First-principles data

## 4H-SiC in P63mc, Sr on Si's site, on the 2a site with 4 C neighbours at a mean 1.88 Å
DD-RSH-CAM results
emission FWHM at room temperature for hole capture in charge state -2: 0.43 eV

## β-Si₃N₄, substitutional niobium on the silicon site
DD-RSH-CAM results
remark: this method missed its lab check on levels
emission FWHM at room temperature for electron capture in charge state +1: 0.69 eV